Simulation summary

Q: What does binary-encounter-Bethe (BEB) theory on G0W0 levels//ωB97X-D3(BJ) give for gaseous SiH2(SH) (name: dihydrido(sulfanyl)silicon) (remark: not checked against measurements)?
A: The electron ionization (EI) cross-section peak energy is 58 eV.